First-principles data

Q: What does SevenNet-l3i5 (machine-learned potential) give for a neutral O vacancy (6-fold site) in KBO2 in R-3c (48-atom cell, from the pure elements)?
A: The formation energy E_f is 5.84 eV.

Q: What does PET-OMat-S (machine-learned potential) give for the point defect W_Ta^{×} in ordered Ta0.5Nb0.5W3 in Cmmm (supercell size: 32 atoms, reference: pure elements)?
A: The formation energy E_f is 0.16 eV.

Task: estimate the HSEsol result for a Mo2 Ti2 V1(0001) slab in R-3m (13.5 Å slab).
Answer: density of states N(E) averaged over approximately E_F ± 0.2 eV 0.826 states/eV per atom

Task: estimate the r2SCAN meta-GGA result for Si3 U1 in Pm-3m.
Answer: density of states N(E) averaged over approximately E_F ± 0.4 eV 0.743 states/eV per atom

Q: What does r2SCAN meta-GGA give for the point defect Zr_Hf in Hf1 Nb3 O6 in R-3 (1/4 substitution)?
A: The unit cell dimension a is 8.159 Å, the lattice constant c is 14.55 Å, the mean distance between the dopant and its 6 nearest neighbours is 2.107 Å and the ΔV/V (per-atom volumes) is 0.178 %.

Q: What does DFT (PBEsol) give for NaCl-type CeSb?
A: The atomic volume is 30.7 Å³ per atom.

Task: estimate the r2SCAN meta-GGA result for the (110) surface of Rb2KOCl in Cmcm (3.9 Å film).
Answer: specific surface energy 0.28 J/m^2

Q: What does DFT (PBEsol) give for Bi1 K1 S1 Se1 in R3m?
A: The calculated widest band gap in the vicinity of the Fermi level is 1.269 eV and the calculated HOMO-LUMO energy gap ΔE_HL is 1.269 eV.